DFT results

formula; symmetry; theory; result
BaSrV4N8; P-31m; the study of doping limits (r2SCAN, against HSE06's band edges); "n-type Fermi-level pinning position below the conduction band edge -0.55 eV; lowest Fermi level attainable by p-type doping, referenced to the VBM 0.79 eV; lesser of the p-type doping limit above EV and the n-type doping limit below EC -0.55 eV"
LaIn3S6; P21/m; the study of doping limits (r2SCAN, against HSE06's band edges); n-type Fermi-level pinning position below the conduction band edge -0.05 eV
Cs2CuVS4; Fddd; the study of doping limits (r2SCAN+rVV10, against HSE06's band edges); n-type Fermi-level pinning position below the conduction band edge -0.45 eV
SrBiO3; No. 14; the study of doping limits (r2SCAN, against HSE06's band edges); "n-type Fermi-level pinning position below the conduction band edge 0.55 eV; lowest Fermi level attainable by p-type doping, referenced to the VBM 0.21 eV"
anosovite-type tritantalum pentanitride; -; the study of doping limits (r2SCAN, against HSE06's band edges); "n-type Fermi-level pinning position below the conduction band edge -0.60 eV; lowest Fermi level attainable by p-type doping, referenced to the VBM 1.38 eV; lesser of the p-type doping limit above EV and the n-type doping limit below EC -0.60 eV"
In5As2PSe3; No. 25; the study of doping limits (r2SCAN, against HSE06's band edges); n-type Fermi-level pinning position below the conduction band edge -0.48 eV
SnGe2Si2; No. 82; the study of doping limits (r2SCAN+rVV10, against HSE06's band edges); "n-type Fermi-level pinning position below the conduction band edge -0.41 eV; lowest Fermi level attainable by p-type doping, referenced to the VBM -1.35 eV"
LiTaO2; No. 194; the study of doping limits (r2SCAN, against HSE06's band edges); n-type Fermi-level pinning position below the conduction band edge 1.82 eV
MgCdS2; No. 115; the study of doping limits (r2SCAN, against HSE06's band edges); "n-type Fermi-level pinning position below the conduction band edge -0.44 eV; lowest Fermi level attainable by p-type doping, referenced to the VBM 0.28 eV; lesser of the p-type doping limit above EV and the n-type doping limit below EC -0.44 eV"
YSc5N6; C2/m; the study of doping limits (r2SCAN, against HSE06's band edges); "n-type Fermi-level pinning position below the conduction band edge -2.23 eV; lowest Fermi level attainable by p-type doping, referenced to the VBM -0.06 eV"
Ga2GeS; No. 122; the study of doping limits (r2SCAN, against HSE06's band edges); "n-type Fermi-level pinning position below the conduction band edge 0.29 eV; lowest Fermi level attainable by p-type doping, referenced to the VBM 0.21 eV"
Li2LaAlTe4; I-42m; the study of doping limits (r2SCAN+rVV10, against HSE06's band edges); n-type Fermi-level pinning position below the conduction band edge 0.48 eV